Simulation summary

CaBiSbTiO6 [R3] | HSE06 (remark: doubtful: it includes the strain energy of another functional's geometry) | mixing enthalpy with respect to R3 CaBi2TiO6 and R3 CaSb2TiO6: 32.08 meV per atom